DFT results

## CdBi₂S₄ (C2/m)
DFT (r2SCAN) results
formation energy: -0.55 eV per atom

## Sc₃RhNi₂Si₂Ge (Pm)
DFT (r2SCAN) results
formation energy: -0.94 eV per atom

## CaSn₄O₉ (C2)
hybrid DFT (HSE06) results
formation energy: -1.78 eV per atom

## Ca₄PdIn (C2/c)
DFT (r2SCAN) results
formation energy: -0.47 eV per atom

## Sb₂SnTe₅ (P1)
MS-B86bl results
remark: doubtful: it includes the strain energy of another functional's geometry
formation energy: -0.03 eV per atom

## Au5Zn2Al2 (C2/m)
BLYP results
remark: doubtful: it includes the strain energy of another functional's geometry
formation energy: -0.23 eV per atom

## Cd₄FeOSe₄ (I4̄)
r²SCAN+rVV10 results
remark: doubtful: it includes the strain energy of another functional's geometry
formation energy: -0.70 eV per atom

## TiPdGe (P6̄m2)
rMS-RPBEl results
remark: doubtful: it includes the strain energy of another functional's geometry
formation energy: -0.74 eV per atom

## Hf₈FeCoZn₂ (I4/mmm)
r²SCAN+rVV10 results
formation energy: -0.18 eV per atom

## SrRh₂As₂ (P2₁/c)
PET-OMAD-S (machine-learned potential) results
formation energy: -0.79 eV per atom

## MnNiCo₆B₄ (Amm2)
mBEEF results
remark: doubtful: it includes the strain energy of another functional's geometry
formation energy: -0.21 eV per atom

## Sr2Sc2O5 (C2/m)
r²SCAN+rVV10 results
formation energy: -3.47 eV per atom

## ScAl₃Te₆ (R3)
SCAN+rVV10 results
formation energy: -0.59 eV per atom

## CrMoFe (Cmmm)
SCAN+rVV10 results
remark: doubtful: it includes the strain energy of another functional's geometry
formation energy: 0.17 eV per atom

## HgZn4STe4 (R3m)
DFT (LDA) results
remark: doubtful: it includes the strain energy of another functional's geometry
formation energy: -0.23 eV per atom

## InGa6P2N2Sb3 (Cm)
PET-OMat-S (machine-learned potential) results
formation energy: -0.06 eV per atom

## Sn2Ge2S3Se5 (Pm)
PBEsol+D3(BJ) results
remark: doubtful: it includes the strain energy of another functional's geometry
formation energy: -0.32 eV per atom

## Cd4SSe3 (Amm2)
LAK results
remark: doubtful: it includes the strain energy of another functional's geometry
formation energy: -0.84 eV per atom

## ScIrGa (Pnma)
DFT (LDA) results
remark: doubtful: it includes the strain energy of another functional's geometry
formation energy: -0.86 eV per atom

## La₄Cs₄SeS₃Te₄ (R3m)
PET-OMAD-S (machine-learned potential) results
formation energy: -1.57 eV per atom

## BaInTeO₆ (P312)
MACE-MPA-0 (machine-learned potential) results
formation energy: -1.72 eV per atom

## K₂LiScCl₆ (I4/m)
DFT-PBEsol results
formation energy: -2.10 eV per atom

## Ba2SnSiGe2 (Pc)
PET-OMat-S (machine-learned potential) results
formation energy: -0.46 eV per atom

## La₂Pd₆Ga (C2/m)
MACE-MPA-0 (machine-learned potential) results
formation energy: -0.83 eV per atom